With DFT (PBEsol), we obtain for WGeSi [Fdd2] a formation energy of -0.08 eV per atom.

Calculations on Ba1 Li2 Mg1 O8 V2 [P-3, no. 147] with DFT (PBEsol) yield an elastic constant C33 of 140.8 GPa, an elastic constant C44 of 49.04 GPa, a Poisson's ratio (Hill average) of 0.264, a longitudinal speed of sound in a polycrystal of 6.049 km/s, a transverse speed of sound in a polycrystal of 3.426 km/s and an elastic Debye temperature of 495.2 K.

With MACE-MPA-0 (machine-learned potential), we obtain for Fe1 In1 Mn2 [P4/mmm, no. 123] (remark: doubtful: it relaxed to a cell whose proportions differ from the given one's by over 8%) a shear modulus (Hill average) of 58.80 GPa, a Young's modulus (Hill average) of 149.2 GPa, an elastic constant C11 of 153.3 GPa, an elastic constant C12 of 83.70 GPa, an elastic constant C13 of 87.82 GPa and an elastic constant C33 of 141.6 GPa.

With GFN1-xTB (tight binding), we obtain for As4 Ga5 P1 [I-4m2, no. 119] (keeping the In5PAs4 lattice) a lowest optical phonon at the zone centre (negative if imaginary) of 47.61 cm⁻¹.

With DFT (r2SCAN), we obtain for Hg2 Mg1 Sn1 Te4 [I-4, no. 82] a lowest optical phonon at the zone centre (negative if imaginary) of 17.47 cm⁻¹.

Calculations on CsKCd2SPo2 [Cm] (+1.2% biaxial strain in the (001) plane) with hybrid DFT (HSE06) yield a longest distance from S to its first shell of neighbours of 2.521 Å and a strain normal to the (001) plane of -1.126 %.

Calculations on Ti6PtIn [Pm-3] with MS-B86bl yield a volume of 16.9 Å³ per atom.

With optB86b-vdW, we obtain for TiPd7 [Fm-3m] a density of states within about 0.2 eV of the Fermi level of 1.115 states/eV per atom.

Calculations on MgSn2Se2Te [P3m1] with PET-OMAD-S (machine-learned potential) yield a shear modulus (Hill average) of 24.90 GPa, a Young's modulus (Hill average) of 63.87 GPa, an elastic constant C11 of 80.41 GPa, an elastic constant C12 of 29.61 GPa, an elastic constant C13 of 37.41 GPa and an elastic constant C33 of 70.60 GPa.

With HSE06+BSE, we obtain for Ca1 S4 Sr3 [Cmmm, no. 65] a refractive index at 589 nm with excitons of 2.358.

Calculations on Ce2 O2 Te1 [P-3m1, no. 164] with DFT (LDA) yield a magnetic moment of 0.36 μB per atom.

With r2SCAN+D4, we obtain for F2 O6 P2 Te1 [P-3, no. 147] a hole mass (harmonic mean over directions) of 2.845 m_e.

With DFT (PBEsol), we obtain for tetragonal WO3 [P4/ncc] (+2% biaxial strain in the (001) plane, other dimensions held) a highest zone-centre vibration of the computed cell of 1045 cm⁻¹, an energy relative to the unstrained cell of 4.484 meV/atom and a mean in-plane stress, positive in tension of 4.014 GPa.

With DFT (LDA), we obtain for Al7 As5 Sb2 [R3m, no. 160] an electron effective mass of 0.11 electron masses.

With PET-OMAD-S (machine-learned potential), we obtain for Na2 Rb1 Sc3 Se6 [Cm, no. 8] a volume of 24.4 Å³ per atom.

Calculations on Mo1 Se2 Te2 V1 [P3m1, no. 156] with LAK yield a computed band gap of 0.00 eV.